Computed values

[r²SCAN] Cs2Be2(SO4)3 (Cm): magnetic moment = 0.00 μB per atom
[r²SCAN+U] NaMnPd2O6 (Cmcm) (remark: the magnetic order is undecided): magnetic moment = 0.00 μB per atom